## a-Ga-Zn-O (cation ratio Ga:Zn = 1:5), H atom (neighbours Zn at 1.69 Å (which has 3 O), Zn at 1.70 Å (4 O); nearest O at 2.44 and 2.62 Å) at interstitial H (charge 0; as H on metal; nearest metals Zn at 1.7 Å, Zn at 1.7 Å, Ga at 2.9 Å, Zn at 3.0 Å and Zn at 3.1 Å)
LAK on r²SCAN geometries results
remark: a learned potential made the glass; the structure isn't a minimum in HSE06; this form is never the stable one in HSE06
N_s↑ − N_s↓ in the atom's PAW sphere: 0.091 electrons

## a-In-Zn-O (cation ratio In:Zn = 1:2), O atom (neighbours Zn at 1.94 Å (which has 4 O), Zn at 1.94 Å (4 O), Zn at 1.99 Å (4 O), In at 2.35 Å (6 O); 2.37 Å from the defect) with the most spin in its sphere at interstitial H (charge 0; as H on metal; nearest metals Zn at 1.8 Å, Zn at 2.0 Å, In at 2.2 Å, Zn at 3.1 Å and Zn at 3.1 Å)
HSE06 on r²SCAN geometries results
remark: a learned potential made the glass; the structure isn't a minimum in HSE06; this form is never the stable one in HSE06
N_s↑ − N_s↓ in the atom's PAW sphere: 0.005 electrons
l = 1 projected spin population in the atom's PAW augmentation sphere: 0.199 electrons

## amorphous 1:3:2 indium-gallium-zinc oxide, O atom (neighbours Zn at 1.99 Å (which has 5 O), Zn at 2.00 Å (4 O), Zn at 2.05 Å (4 O), In at 2.19 Å (5 O); 3.87 Å from the defect) at an O vacancy holding one H (charge 0; as H on metal; the missing O was bonded to 1 In and 3 Ga; nearest metals Ga at 1.7 Å, In at 2.2 Å, Ga at 2.3 Å, Ga at 2.4 Å and Ga at 3.0 Å)
r²SCAN results
remark: a learned potential made the glass; this form is never the stable one in HSE06
N_s↑ − N_s↓ in the atom's PAW sphere: 0.003 electrons
l = 1 projected spin population in the atom's PAW augmentation sphere: 0.039 electrons

## a-Ga-Zn-O (cation ratio Ga:Zn = 1:2), Zn atom (neighbours O at 1.89, 1.95 and 1.97 Å; nearest metal Ga at 2.55 Å; 5.38 Å from the defect) at an O vacancy holding one H (charge 0; as H on metal; the missing O was bonded to 2 Ga and 1 Zn; nearest metals Zn at 1.6 Å, Ga at 1.8 Å, Zn at 3.0 Å, Ga at 3.0 Å and Zn at 3.4 Å)
r²SCAN results
remark: a learned potential made the glass; this form is never the stable one in HSE06
N_s↑ − N_s↓ in the atom's PAW sphere: 0.043 electrons
l = 1 projected spin population in the atom's PAW augmentation sphere: 0.063 electrons
d-orbital spin population in the atom's PAW sphere: 0.017 electrons